At the HSE06 on r2SCAN geometries level, a Ga atom (neighbours O at 1.83, 1.84 and 1.87 Å; nearest metal Zn at 2.95 Å; 1.78 Å from the defect) with the most spin in its sphere at an O vacancy (charge +1; the missing O was bonded to 1 Ga and 2 Zn; nearest metals Ga at 1.8 Å, Zn at 2.0 Å, Zn at 2.4 Å, Zn at 3.5 Å and Zn at 3.7 Å) in amorphous In-Ga-Zn oxide (In:Ga:Zn = 1:1:2) (remark: a learned potential made the glass; this form is never the stable one in HSE06) shows a l = 0 component of the spin population in the atom's PAW augmentation sphere of 0.078 electrons, a p-electron spin moment of the atom within its PAW sphere of 0.091 electrons and a local d spin magnetization in the PAW sphere of 0.013 electrons.
At the CCSD(T)//ωB97X-D3(BJ) level, the ionizing collision of an electron with a free AsOBr3 molecule producing AsBr3 + O⁺ + 2e (remark: not checked against measurements) shows a 0 K thermochemical limit for the reaction of 16.65 eV.